First-principles data

* the reaction Al(CH3)3* → Al(CH3)2* + CH3* on Al-terminated D023-ZrAl3(110): harmonic transition-state theory on rev-vdW-DF2 (remark: this method missed its lab check on barriers; it probably has a faster way to split; further bonds break past the saddle) base-10 logarithm of the forward reaction rate constant in s⁻¹ at 200 °C 12.6, base-10 logarithm of the forward reaction rate constant in s⁻¹ at 300 °C 12.6, base-10 logarithm of the forward reaction rate constant in s⁻¹ at 400 °C 12.7, common logarithm of the rate constant of the back reaction in s⁻¹ per site, at 300 °C and unit coverages 11.6, log10 γ at 300 °C, γ = reaction probability per gas-surface collision 0.0
* the reaction SiBr2I2* → SiBr2I* + I* on Si-terminated ZrSi2(021) (axes c < a < b): harmonic transition-state theory on r2SCAN+rVV10//rev-vdW-DF2 (remark: the same calculation in rev-vdW-DF2 missed its lab check on barriers) base-10 logarithm of the forward reaction rate constant in s⁻¹ at 200 °C 12.0, base-10 logarithm of the forward reaction rate constant in s⁻¹ at 300 °C 12.0, base-10 logarithm of the forward reaction rate constant in s⁻¹ at 400 °C 12.1, common logarithm of the rate constant of the back reaction in s⁻¹ per site, at 300 °C and unit coverages -5.8, log10 γ at 300 °C, γ = reaction probability per gas-surface collision 0.0
* the reaction HCOOH* → COOH* + H* on Mo(321) precovered with 3.0 (CH3)3CN per nm², 1.67 nm² cell: harmonic transition-state theory on RPBE//rev-vdW-DF2 (remark: the layer rearranges into a lower form than its reference; the layer has a lower arrangement that the search missed; counts from the reactant's rearranged layer; the search may have missed a lower arrangement of the layer) base-10 logarithm of the forward reaction rate constant in s⁻¹ at 200 °C 12.1, base-10 logarithm of the forward reaction rate constant in s⁻¹ at 300 °C 12.3, base-10 logarithm of the forward reaction rate constant in s⁻¹ at 400 °C 12.4, common logarithm of the rate constant of the back reaction in s⁻¹ per site, at 300 °C and unit coverages 3.6
* reaction NiCp(NO)* → Ni(Cp)* + NO* on Al/Ni-terminated NiAl(110) precovered with 12.8 Al per nm², periodic surface cell of 0.94 square nanometres: harmonic transition-state theory on RPBE//rev-vdW-DF2 (remark: the surface itself rearranges; may be too fast, as any rise to the separated fragments isn't counted) base-10 logarithm of the forward reaction rate constant in s⁻¹ at 200 °C 4.2, base-10 logarithm of the forward reaction rate constant in s⁻¹ at 300 °C 5.6, base-10 logarithm of the forward reaction rate constant in s⁻¹ at 400 °C 6.6, log10 γ at 300 °C, γ = reaction probability per gas-surface collision 0.0
* the reaction CH3CH2I* → C2H5* + I* on Rh(111) precovered with 6.0 Cl per nm², 1.01 nm² cell: harmonic transition-state theory on rev-vdW-DF2 (remark: this method missed its lab check on clean surfaces' barriers) base-10 logarithm of the forward reaction rate constant in s⁻¹ at 200 °C 3.3, base-10 logarithm of the forward reaction rate constant in s⁻¹ at 300 °C 4.9, base-10 logarithm of the forward reaction rate constant in s⁻¹ at 400 °C 6.0, common logarithm of the rate constant of the back reaction in s⁻¹ per site, at 300 °C and unit coverages -1.2
* CH2CCHC(CH)O* → CH2CCHCO* + CH* on Al/Ru-terminated RuAl(110): harmonic transition-state theory on optB88-vdW//rev-vdW-DF2 (remark: the same calculation in rev-vdW-DF2 missed its lab check on barriers) base-10 logarithm of the forward reaction rate constant in s⁻¹ at 200 °C 7.6, base-10 logarithm of the forward reaction rate constant in s⁻¹ at 300 °C 8.6, base-10 logarithm of the forward reaction rate constant in s⁻¹ at 400 °C 9.3, common logarithm of the rate constant of the back reaction in s⁻¹ per site, at 300 °C and unit coverages 5.2
* MoF5(ads) → MoF4(ads) + F(ads) on Mo3Si(110) (Si termination, I precoverage 5.2 nm⁻²), periodic surface cell of 1.35 square nanometres: harmonic transition-state theory on optB88-vdW//rev-vdW-DF2 (remark: the same calculation in rev-vdW-DF2 missed its lab check on clean surfaces' barriers; may be too fast, as any rise to the separated fragments isn't counted) base-10 logarithm of the forward reaction rate constant in s⁻¹ at 200 °C 7.5, base-10 logarithm of the forward reaction rate constant in s⁻¹ at 300 °C 8.4, base-10 logarithm of the forward reaction rate constant in s⁻¹ at 400 °C 9.1, log₁₀ of the reaction probability per gas-surface collision at 300 °C, without blocking by the layer 0.0
* cyclo[CH2CHCHCHCHCH]* decomposition to C6H6* and adsorbed atomic hydrogen on the (100) surface of iridium: harmonic transition-state theory on optB88-vdW//rev-vdW-DF2 (remark: the same calculation in rev-vdW-DF2 missed its lab check on barriers) base-10 logarithm of the forward reaction rate constant in s⁻¹ at 200 °C 7.1, base-10 logarithm of the forward reaction rate constant in s⁻¹ at 300 °C 8.2, base-10 logarithm of the forward reaction rate constant in s⁻¹ at 400 °C 9.0, common logarithm of the rate constant of the back reaction in s⁻¹ per site, at 300 °C and unit coverages 1.4
* reaction cyclo[CCCCHCHCH]* → CCHCHCHCC* on Si-terminated tetragonal WSi2(112) precovered with 14.5 Si per nm², periodic surface cell of 1.24 square nanometres: harmonic transition-state theory on r2SCAN+rVV10//rev-vdW-DF2 (remark: the same calculation in rev-vdW-DF2 missed its lab check on clean surfaces' barriers; the surface itself rearranges; the layer rearranges into a lower form than its reference; the search may have missed a lower arrangement of the layer) base-10 logarithm of the forward reaction rate constant in s⁻¹ at 200 °C -12.3, base-10 logarithm of the forward reaction rate constant in s⁻¹ at 300 °C -7.9, base-10 logarithm of the forward reaction rate constant in s⁻¹ at 400 °C -4.7
* the reaction TaF5* → TaF4* + F* on Al-terminated Al3Ta(110) precovered with 7.2 CH3 per nm², 1.4 nm² cell: harmonic transition-state theory on rev-vdW-DF2 (remark: this method missed its lab check on clean surfaces' barriers; an adsorbed state may be short-lived; the layer has a lower arrangement that the search missed; the saddle has no imaginary mode on a rigid slab; the layer rearranges into a lower form than its reference; may be too fast, as any rise to the separated fragments isn't counted) base-10 logarithm of the forward reaction rate constant in s⁻¹ at 200 °C 9.5, base-10 logarithm of the forward reaction rate constant in s⁻¹ at 300 °C 10.1, base-10 logarithm of the forward reaction rate constant in s⁻¹ at 400 °C 10.5
* reaction Ru(CH3)Cp(CO)2* → Ru(CH3)(CO)2* + (Cp)* on Ru(0001) precovered with 10.1 H per nm², periodic surface cell of 1.59 square nanometres: harmonic transition-state theory on r2SCAN+rVV10//rev-vdW-DF2 (remark: the same calculation in rev-vdW-DF2 missed its lab check on clean surfaces' barriers; the search may have missed a lower arrangement of the layer; DFT didn't follow the whole path; may be too fast, as any rise to the separated fragments isn't counted) base-10 logarithm of the forward reaction rate constant in s⁻¹ at 200 °C 6.0, base-10 logarithm of the forward reaction rate constant in s⁻¹ at 300 °C 7.5, base-10 logarithm of the forward reaction rate constant in s⁻¹ at 400 °C 8.5, log₁₀ of the reaction probability per gas-surface collision at 300 °C, without blocking by the layer 0.0
* Br atom transfer from adsorbed SiHBr2 to the Si-terminated Mo5Si3(110) surface, leaving SiHBr*: harmonic transition-state theory on RPBE//rev-vdW-DF2 base-10 logarithm of the forward reaction rate constant in s⁻¹ at 200 °C 3.8, base-10 logarithm of the forward reaction rate constant in s⁻¹ at 300 °C 5.3, base-10 logarithm of the forward reaction rate constant in s⁻¹ at 400 °C 6.5, common logarithm of the rate constant of the back reaction in s⁻¹ per site, at 300 °C and unit coverages 2.9